DFT results

We ran r²SCAN on WNi₃ (Pm3̄n) and found that its polycrystalline Poisson's ratio ν (Hill average) is 0.395, its polycrystalline P-wave velocity is 5.237 km/s, its v_t (polycrystal) is 2.181 km/s and its θ_D^el is 322.9 K.

We ran PET-MAD-S 1.6+D3(BJ) (machine-learned potential) on face-centered cubic Rn (R3̄m starting geometry) and found that its polycrystalline Poisson's ratio ν (Hill average) is 0.378.

We ran GGA-PBEsol on KTaO₃ (Pm3̄m) and found that its polycrystalline Poisson's ratio ν (Hill average) is 0.238, its polycrystalline P-wave velocity is 7.301 km/s, its v_t (polycrystal) is 4.280 km/s and its θ_D^el is 606.2 K. As measured, it has a Poisson's ratio of 0.27 and a Debye temperature of 311 K (single crystal).

When Hf₄BC₃ (Pm3̄m) is calculated with r²SCAN, the polycrystalline Poisson's ratio ν (Hill average) is 0.214, the polycrystalline P-wave velocity is 6.026 km/s, the v_t (polycrystal) is 3.635 km/s and the θ_D^el is 511.8 K.

When NbB₁₂ (Fm3̄m) is calculated with r²SCAN, the polycrystalline Poisson's ratio ν (Hill average) is 0.197, the polycrystalline P-wave velocity is 11.43 km/s, the v_t (polycrystal) is 7.017 km/s and the θ_D^el is 1172 K.

When Sc₃GeN (Pm3̄m) is calculated with HSE, the polycrystalline Poisson's ratio ν (Hill average) is 0.210, the polycrystalline P-wave velocity is 7.370 km/s, the v_t (polycrystal) is 4.464 km/s and the θ_D^el is 578.8 K.

When Ne (Fm-3m) is calculated with HSE06+D3, the polycrystalline Poisson's ratio ν (Hill average) is 0.301.

We ran GGA-PBEsol on WCu₇ (Fm3̄m) and found that its polycrystalline Poisson's ratio ν (Hill average) is 0.353, its polycrystalline P-wave velocity is 4.926 km/s, its v_t (polycrystal) is 2.349 km/s and its θ_D^el is 342.8 K.

When TiOF2 (Cmmm) (on the lattice of NbOF2) is calculated with r²SCAN (remark: doubtful: two programs disagree under PBEsol), the polycrystalline Poisson's ratio ν (Hill average) is 0.178.

When CrMo₃ (Fm3̄m) (under 5 GPa) is calculated with vdW-DF2, the polycrystalline Poisson's ratio ν (Hill average) is 0.310, the polycrystalline P-wave velocity is 6.472 km/s, the v_t (polycrystal) is 3.395 km/s and the θ_D^el is 454.4 K.

When SrCaOsH₆ (F4̄3m) is calculated with GGA-PBEsol, the polycrystalline Poisson's ratio ν (Hill average) is 0.242, the polycrystalline P-wave velocity is 4.449 km/s, the v_t (polycrystal) is 2.595 km/s and the θ_D^el is 384.1 K.

We ran GGA-PBEsol on LuCu6S8 (Fm-3m) and found that its polycrystalline Poisson's ratio ν (Hill average) is 0.407, its polycrystalline P-wave velocity is 4.747 km/s, its v_t (polycrystal) is 1.877 km/s and its θ_D^el is 227.1 K.

When Sc4GeTe3 (Pm-3m) is calculated with r²SCAN, the polycrystalline Poisson's ratio ν (Hill average) is 0.251, the polycrystalline P-wave velocity is 4.895 km/s, the v_t (polycrystal) is 2.823 km/s and the θ_D^el is 321.7 K.

When Ba₂IrNiO₆ (Fm3̄m) is calculated with GGA-PBEsol (remark: doubtful), the polycrystalline Poisson's ratio ν (Hill average) is 0.298, the polycrystalline P-wave velocity is 5.452 km/s, the v_t (polycrystal) is 2.923 km/s and the θ_D^el is 417.0 K.

We ran vdW-DF on MgNbRuAl (F-43m) and found that its polycrystalline Poisson's ratio ν (Hill average) is 0.317, its polycrystalline P-wave velocity is 5.967 km/s, its v_t (polycrystal) is 3.091 km/s and its θ_D^el is 406.8 K.

We ran GGA-PBEsol on Tl₂SnBr₆ (Fm3̄m) and found that its polycrystalline Poisson's ratio ν (Hill average) is 0.287, its polycrystalline P-wave velocity is 2.454 km/s, its v_t (polycrystal) is 1.342 km/s and its θ_D^el is 142.2 K.